Calculated properties

PBEsol predicts that a B1 plutonium monoantimonide(001) slab (6.1 Å thick layer) has a mean distance to the closest neighbouring atom of 3.092 angstrom, a slab thickness d between the centres of the outermost atoms of 3.577 angstrom and a shortest interatomic contact of 3.092 angstrom. r2SCAN predicts that a TiTa₄Nb₅(101) slab (P4/mmm, No. 123) (9.6 Å thick layer) has a mean distance to the closest neighbouring atom of 2.742 angstrom, a slab thickness d between the centres of the outermost atoms of 8.619 angstrom and a shortest interatomic contact of 2.652 angstrom. PBEsol predicts that a HgSbAs(112̄0) slab (R3m, No. 160) (9.7 Å thick layer) has a mean distance to the closest neighbouring atom of 2.747 angstrom, a slab thickness d between the centres of the outermost atoms of 8.455 angstrom and a shortest interatomic contact of 2.600 angstrom. PBEsol gives a RuCo₂PtAl₄(112̄0) slab (R3̄m, No. 166) (4.1 Å thick layer) a mean distance to the closest neighbouring atom of 2.512 angstrom, a slab thickness d between the centres of the outermost atoms of 2.302 angstrom and a shortest interatomic contact of 2.498 angstrom.